DFT results

At the HSE level, wz-Al0.83Sc0.17N with O impurities on 12.5% of anion lattice sites, compensated by vacancies on 4.17% of cation lattice sites (σ = 0, monodomain, single SQS configuration, Al38Sc8N42O6) (remark: not checked against measurements) shows an elastic stiffness C11 of 322 GPa, an elastic stiffness C12 of 134 GPa, an elastic stiffness C13 of 122 GPa, an elastic stiffness C33 of 246 GPa and an elastic stiffness C44 of 103 GPa.

According to HSE06 on r2SCAN geometries, a Zn atom (bonded to 4 O; 3.77 Å from the defect) at an O vacancy (charge 0; the missing O was bonded to 2 In and 1 Ga; nearest metals Ga at 1.1 Å, In at 2.0 Å, In at 3.0 Å, Zn at 3.2 Å and In at 3.6 Å) in melt-quenched amorphous InGaZnO4 (quench rate 270 K/ps) (remark: such values missed their lab check; a learned potential made the glass; includes a lasting rearrangement of the glass) has an electric quadrupole interaction constant C_Q(⁶⁷Zn) of -31.8 MHz.

According to transition-state theory on ωB97M-V//PBE0-D3(BJ), the gas-phase reaction V(NtBu)(OiPr)3 → V(NtBu)(OH)(OiPr)2 + propene (remark: not checked against measurements) has a log10(k∞/s⁻¹) at 200 °C of -14.3, a log10(k∞/s⁻¹) at 300 °C of -9.3 and a log10(k∞/s⁻¹) at 400 °C of -5.8.

At the HSE06//r2SCAN+rVV10 level, the reaction F(g) → F(surface) on initially bare GaN(10-10), after adsorbing 12.2 F per nm² (0.99 nm² cell) (remark: not checked against measurements; a rebuilt layer, which a real surface needn't reach) shows an avg. reaction energy, zero to current coverage of -3.93 eV.

At the r2SCAN+rVV10 level, an N atom (in C8H24N4Ta; bonded to 2 C and Ta, and to Ru of the surface; one of 3 alike) of the adsorbed product of the step Ta(NMe2)5 → Ta(NMe2)4* + NMe2* on adsorbate-free Ru (0001) facet (adsorbate coverage of 0.99 per nm²) (remark: the product may have lower forms) shows a d_min(N–C) of 1.46 Å, a longest N-C bond distance of 1.47 Å, a nitrogen–tantalum bond length of 2.11 Å, an adsorbate–surface N–Ru bond length of 2.20 Å and a perpendicular height above the outermost heavy atom of the adsorbate-free substrate of 2.4 Å.

According to LDA, rock salt Al0.67Sc0.33N with Ca on 2.08% of the cation sites and Hf on 2.08% of the cation sites (stress-free, one quasi-random Al30Sc16HfCaN48 cell) (remark: the same calculation in HSE06 missed its lab check) has a theoretical band-gap energy (counting any defect levels) of 0.96 eV.

According to harmonic transition-state theory on optB88-vdW//rev-vdW-DF2, the reaction cyclo[CH(O)CH2CH2CHCHCH]* → chd* + O* on Mo(110) (chd: 1,3-cyclohexadiene) (remark: the same calculation in rev-vdW-DF2 missed its lab check on barriers) has a log10 k_fwd (s⁻¹) at 200 °C of 10.6, a log10 k_fwd (s⁻¹) at 300 °C of 11.2, a log10 k_fwd (s⁻¹) at 400 °C of 11.5 and a log10 of the reverse rate coefficient in s⁻¹ per surface site at 300 °C, for unit coverages of the reacting species of -1.4.

According to PW6B95-D3(BJ)//ωB97X-D3(BJ), the gas-phase oxidative addition RhCl(CO)2 + SiH2Cl2 → RhH(SiHCl2)Cl(CO)2 (remark: the same calculation in ωB97M-V missed its lab check on transition metals' reaction enthalpies) has a H(products) − H(reactants) at 298 K of -83.3 kJ/mol.

At the HSE06 on r2SCAN geometries level, an In atom (bonded to 5 O; 3.65 Å from the defect) at an O vacancy holding one H (charge +1; as H on metal; the missing O was bonded to 3 In; nearest metals In at 2.0 Å, In at 2.3 Å, In at 2.4 Å, In at 3.1 Å and In at 3.6 Å) in amorphous oxide with a metal composition of In:Ga:Zn = 10:1:1 (remark: such values missed their lab check, which had only other elements; a learned potential made the glass) shows a ¹¹⁵In nuclear quadrupole coupling constant (C_Q) of -137 MHz.

At the CCSD(T)//ωB97X-D3(BJ) level, the gas-phase dissociative electron attachment e⁻ + ZnMe(GeH3) → ZnMe⁻ + GeH3 (remark: not checked against measurements) shows a thermochemical threshold E_th(0 K) of 2.12 eV.

According to r2SCAN+rVV10, one Ar atom in Si4O5N2 in the amorphous state (transition state at the bottleneck of one cell, in a ring of 7 Si, 3 N and 4 O atoms, centered 2.15 Å from the nearest atom of the unperturbed glass, shortest contact Ar–O 2.57 Å) (remark: a learned potential made the glass) has a rigid-host harmonic ω_max of the guest of 280 cm^-1 and a 2nd highest guest harmonic frequency in the frozen-host approximation of 170 cm^-1.

At the transition-state theory on rev-vdW-DF2//r2SCAN+rVV10 level, the etch step (*Si)2GeCl2 → the surface without it + GeCl2(g) (GeCl2 leaving; once the site has reacted with 1 Cl2; Ge in place of the reacting Si atom) on Si(100) 2×1 with both atoms of every dimer bearing one Cl (1.18 nm² slab cell) (remark: r2SCAN+rVV10 missed its lab check on barriers; includes the strain of a crowded layer) shows a log10 of the first-order rate constant k (s⁻¹) for crossing the barrier at 25 °C of -2.6, a log10 of the first-order rate constant k (s⁻¹) for crossing the barrier at 250 °C of 4.2 and a log10 of the first-order rate constant k (s⁻¹) for crossing the barrier at 600 °C of 7.8.

At the HSE06 + Boltzmann transport with a constant mean free path level, Ca2Pt2In (C2/c) (r2SCAN structure, axes b < c < a) (remark: the same calculation in r2SCAN missed its lab check; the mean Hall coefficient's sign depends on the scattering that is assumed) shows a direction-averaged initial slope dρ_H/dB of the ordinary Hall resistivity at 295 K (negative if electron-like) of 4.05 ×10⁻¹⁰ m³/C.

At the HSE06 on r2SCAN geometries level, an In atom (bonded to 5 O; 3.78 Å from the defect) at an O vacancy holding one H (charge +1; as H on metal; the missing O was bonded to 2 In and 2 Zn; nearest metals In at 2.1 Å, Zn at 2.2 Å, In at 2.5 Å, Zn at 2.7 Å and Zn at 2.7 Å) in amorphous indium zinc oxide with an atomic In:Zn ratio of 1:3 (remark: such values missed their lab check, which had only other elements; a learned potential made the glass) shows a ¹¹⁵In nuclear quadrupole coupling constant (C_Q) of 302 MHz.

According to PBE0-D3(BJ)//ωB97X-D3(BJ), ion-pair production in the gas phase (e + MgI(NH2) → MgI⁺ + NH2⁻ + e) (remark: not checked against measurements) has a thermochemical threshold E_th(0 K) of 10.29 eV.

According to r²SCAN, polar orthorhombic (Pca21) Hf0.5Zr0.5O2 with Er on 6.25% of the cation sites and compensating vacancies on 1.56% of the O sites (0 GPa, Hf15Zr15Er2O63 quasirandom supercell, single configuration, single domain, 1-axis on the long axis, 3-axis on the polarization vector as defined from cubic fluorite) (remark: not checked against measurements) has a piezoelectric charge coefficient (d33) of -1.6 pm/V, a piezoelectric charge coefficient (d31) of -2.8 pm/V, a piezoelectric charge coefficient (d32) of -2.5 pm/V, a piezoelectric charge coefficient (d15) of -3.0 pm/V, a piezoelectric charge coefficient (d24) of 7.6 pm/V and a d33,f of a substrate-clamped film along the c axis of -3.24 pm/V.

According to non-spin-polarized r2SCAN+rVV10//rev-vdW-DF2 in VASP, the reaction CH3N(CH)CH* → CH3NCH* + CH* on Ir(111) (remark: the same calculation in rev-vdW-DF2 missed its lab check; these minima needn't be the lowest) has a forward barrier height from the neighbouring reactant-side minimum to the transition state of 0.703 eV and a reverse activation barrier from the local minimum immediately after the transition state of 1.305 eV.

According to LDA, TiO2:Sn (rutile, 1 Sn_Ti in 8 f.u.) ((110) film at +2% biaxial strain, space group Cm, the ideal rutile cell's axes a ≤ b) (remark: the same calculation in PBEsol on the r2SCAN+rVV10 structure missed its lab check) has an a-axis high-frequency permittivity ε_∞ of 6.55, a high-frequency dielectric constant along b of 6.55 and an optical permittivity ε_∞ along c of 7.85.

According to ωB97M-V//ωB97X-D3(BJ), the gas-phase dissociation ZrF4(OMe2)⁺ (in loosely held pieces) → ZrF3(OMe2) + F⁺ (remark: not checked against measurements) has an energy change on dissociation at 0 K of 13.88 eV.

According to a collision-limit estimate on CCSD(T)//PBE0-D3(BJ), the gas-phase reaction MoCpMe(CO)3 → MoCpMe(CO)2 + CO (remark: not checked against measurements) has a common logarithm of an upper bound on the high-pressure-limit rate constant in s⁻¹ at 200 °C of 1.7, a common logarithm of an upper bound on the high-pressure-limit rate constant in s⁻¹ at 300 °C of 4.6 and a common logarithm of an upper bound on the high-pressure-limit rate constant in s⁻¹ at 400 °C of 6.6.

At the RPBE on rescaled r2SCAN geometries level, an I_i center in copper dialuminide (CuAl2) (I4/mcm) (competing low-energy geometry, I_Al plus the kicked-out Al in an off-lattice position, I coordination: 4 Cu + 12 Al, d(I–nearest ideal Al site) = 0.18 Å) (remark: not checked against measurements; the small cell strains the interstitial, raising its energy) shows a relative energy (above r2SCAN's most stable site, which has I next to 8 Al and 4 Cu, host Al displaced off the lattice sites; without zero-point energy) of -0.11 eV.

At the optB88-vdW//rev-vdW-DF2 level, *Mo(NH2)I → *MoI + *NH2 on β-Mo2N(001) (Mo/N-terminated) (remark: this method puts whole depositions too far uphill; the program warned about an electronic state) shows a ΔE_rxn (species adsorbed separately) of 0.76 eV.

According to r2SCAN+rVV10, MeSH adsorbed on amorphous Si2N2O with 1.7 NH2, 3.4 OH and 3.4 NH per nm² (coverage 0.85 × 10¹⁴ cm⁻², molecular state) (remark: one small patch, and a learned potential made the glass; the surface is metastable, as it has a lower form) has a Bader net charge on the adsorbed molecule or its fragments of -0.01 e and a vacuum-level change caused by the adsorbate of -0.02 eV.

According to harmonic transition-state theory on RPBE//rev-vdW-DF2, Al(CH3CH(CH2)CH3)Cl2(ad) dissociation to AlCl2(ad) + CH3CH(CH2)CH3(ad) over Al3Ta(110) (Al termination) has a log10 k_fwd (s⁻¹) at 200 °C of 7.1, a log10 k_fwd (s⁻¹) at 300 °C of 8.1, a log10 k_fwd (s⁻¹) at 400 °C of 8.8, a log10 of the reverse rate coefficient in s⁻¹ per surface site at 300 °C, for unit coverages of the reacting species of 10.7 and a log10 γ at 300 °C, γ = reaction probability per gas-surface collision of -2.1.

According to DD-r2SCAN, a Sn_Hf center in monoclinic hafnium oxide (P2_1/c) (most favourable atomic arrangement for each defect charge) (remark: not checked against measurements) has a P_min (q = 0), lowest principal value of the elastic dipole tensor P_ij (P > 0 for expansion) of -3.0 eV, a middle principal value of the elastic dipole tensor P_ij at q = 0 (positive = expands the crystal) of -0.5 eV and a P_1 in the 0 charge state (elastic dipole principal values ordered P_1 ≥ P_2 ≥ P_3, positive for dilatation of the crystal) of 2.0 eV.

At the harmonic transition-state theory on RPBE//rev-vdW-DF2 level, the elementary step Ti(NH)F2* → TiF2* + NH* on TiN(100) with mixed N/Ti termination (remark: the barrier may be too low, as DFT didn't follow the whole path) shows a log10 k_fwd (s⁻¹) at 200 °C of -16.3, a log10 k_fwd (s⁻¹) at 300 °C of -11.3, a log10 k_fwd (s⁻¹) at 400 °C of -7.9 and a log10 of the reverse rate coefficient in s⁻¹ per surface site at 300 °C, for unit coverages of the reacting species of 4.2.

According to HSE06 on r2SCAN geometries, Ge-substituted InAs (F-43m, 3.12% Ge occupancy on the As site, 5.6×10²⁰ cm⁻³) (neutral dopant repeated periodically, cell clamped at the dopant-free r2SCAN+rVV10 lattice, SO coupling ignored) (remark: not checked against measurements) has a free holes per dopant of 1 and a theoretical energy gap of the pure host crystal of 0.385 eV.

According to HSE06 on r2SCAN geometries, an O atom (bonded to 3 In at 2.07 to 2.14 Å) in amorphous oxide with a metal composition of In:Ga:Zn = 2:1:1 (sample 3, generated by quenching, no defect introduced) (remark: such values missed their lab check; a learned potential made the glass) has a C_Q(¹⁷O) of 5.52 MHz.

According to r²SCAN, a melt-quenched Mo2O5 interlayer about 7 Å thick between bcc Mo(110) electrodes (3 small samples averaged, order bottom to top, close-packed directions aligned) (remark: this method missed its lab check; a learned potential made the glass; the film has reacted with the leads) has a rigid work of separation at the weakest rigid cut of 2.79 J m⁻² and a W_sep (relaxed) at the weakest rigid cut of 1.17 J m⁻².

At the HSE06 on r2SCAN geometries level, an O atom (bonded to 1 In and 2 Ga; 3.11 Å from the defect) at interstitial H (charge -1; as a hydroxyl; nearest metals Ga at 2.4 Å, Ga at 2.4 Å, Ga at 2.4 Å, Ga at 2.5 Å and Ga at 2.8 Å) in amorphous In-Ga-Zn oxide (In:Ga:Zn = 1:4:1) (remark: such values missed their lab check; a learned potential made the glass; it may ionize in a larger cell; metals trap two of the electrons, and in HSE06 such forms are almost never as stable as charge +1) shows a C_Q(¹⁷O) of 5.56 MHz.

At the transition-state theory on optB88-vdW//r2SCAN+rVV10 (no better than guessing on published processes) level, the initial uptake of bis(ethylcyclopentadienyl)ruthenium after the inhibitor thiophene (100 Pa; a full layer wherever it stays) on adsorbate-free TiN(100) versus a-Si3N4 with coverages of 4.3 NH2 nm⁻² and 4.3 NH nm⁻² (P_prec = 10 Pa) (remark: r2SCAN+rVV10 missed its lab check on sticking probabilities; first steps on ideal surfaces, not a film's selectivity; one patch of a glass that a learned potential made; the limits are for a further step that takes 1 s or no time; the slab has a lower form; this approach missed its lab check on selectivity) shows a lower bound on log10 of the TiN(100):Si3N4 uptake-rate ratio at 150 °C of 14.2, a lower bound on log10 of the TiN(100):Si3N4 uptake-rate ratio at 250 °C of 11.6, a lower bound on log10 of the TiN(100):Si3N4 uptake-rate ratio at 350 °C of 9.8, an upper limit of the common logarithm of the ratio of the uptake rate on the (100) surface of TiN to that on Si3N4 at 150 °C of 17.1, an upper limit of the common logarithm of the ratio of the uptake rate on the (100) surface of TiN to that on Si3N4 at 250 °C of 13.9 and an upper limit of the common logarithm of the ratio of the uptake rate on the (100) surface of TiN to that on Si3N4 at 350 °C of 11.8.

At the ωB97X-D3(BJ) level, gaseous RhMe(CO)2⁻ (doublet, anion of: dicarbonyl(methyl)rhodium) shows a net Hirshfeld charge on the Rh atom of 0.01 e, a q_Hirshfeld(CH₃) of -0.43 e, a lowest net charge of one carbonyl ligand from Hirshfeld population analysis of -0.33 e, a most positive stockholder (Hirshfeld) charge on a single carbon monoxide ligand of -0.25 e, a Hirshfeld spin population on the Rh atom of 0.62 and a Hirshfeld spin population on CH₃ of 0.09.